Calculations on the neutral point defect Ca<sub>i</sub> in Au<sub>6</sub>CaGe<sub>2</sub> (space group #123) (simulation box of 36 atoms) with DFT (r2SCAN) yield a largest displacement of a host atom of 1.659 Å. Calculations on a (110) slab of W<sub>2</sub>NbSi<sub>6</sub> (space group #139) (film 6.8 angstroms in thickness) with DFT (r2SCAN) yield a mean NN distance of 2.552 Å, a slab thickness between the outermost nuclei of 4.692 Å and a minimum distance between any two atoms of 2.491 Å. Calculations on a (100) slab of Ga<sub>2</sub>PtMgSr (space group #44) (film 8.7 angstroms in thickness) with DFT (LDA) (remark: doubtful: it includes the strain energy of another functional's geometry) yield a specific surface energy of 1.06 J/m2. Calculations on a (001) slab of Hf<sub>2</sub>MgS<sub>4</sub> (space group #12) (film 16.4 angstroms in thickness) with hybrid DFT (HSE06) yield a computed energy gap of 0.00 eV.